## MnRuSn4 (I422)
SevenNet-0 (machine-learned potential) results
shear modulus (Hill average): 13.56 GPa
Young's modulus (Hill average): 38.26 GPa
elastic constant C11: 107.7 GPa
elastic constant C12: 59.68 GPa
elastic constant C13: 61.15 GPa
elastic constant C33: 77.71 GPa